Calculated properties

DFT-HSE06 run on zinc-blende GaAs in F-43m, Ag on Ga's site, in its lowest form at each charge finished: change in defect formation energy at -1.5% volumetric strain under hydrostatic deformation, charge state -1, Fermi level at the VBM = 40 meV, change in defect formation energy at +1.5% volumetric strain under hydrostatic deformation, charge state -1, Fermi level at the VBM = -41 meV, strain-induced change in formation energy of the defect in charge state -1 with the Fermi level at the valence band maximum, most favourable orientation, (001) biaxial strain of -2% = -101 meV, strain-induced change in formation energy of the defect in charge state -1 with the Fermi level at the valence band maximum, most favourable orientation, (001) biaxial strain of +2% = -311 meV, E_form(ε = -1%) − E_form(ε = 0), uniaxial σ ∥ [110], q = -1, EF = EV, lowest-energy orientation = -96 meV, E_form(ε = +1%) − E_form(ε = 0), uniaxial σ ∥ [110], q = -1, EF = EV, lowest-energy orientation = -74 meV